Computed values

Crystal, Case, Theory, Remark, "Core-level O 1s binding energy (from the vacuum level of the adsorbate-free surface, calibrated to one measured line) [eV]", Core-level O 1s binding-energy shift (relative to the substrate's own line) [eV], Initial-state part of the O 1s shift (relative to the substrate's own line) [eV], Final-state (screening) part of the O 1s shift (relative to the substrate's own line) [eV]
α-cristobalite SiO2(101) surface with 4.9 single silanol groups per nm², "O atom (in CH4InO; bonded to H and In; accepting an H bond from O) of the adsorbed product of the step O-InMe2* + H2O → O-InMe(OH)* + CH4 (earlier: InMe3 binds at O-H and loses Me as CH4), coverage 0.61 per nm²", r2SCAN ΔSCF on r2SCAN+rVV10 geometries, "its lab check passed, but had no case like this; the product may have lower forms", 537.38, -0.60, -0.57, -0.03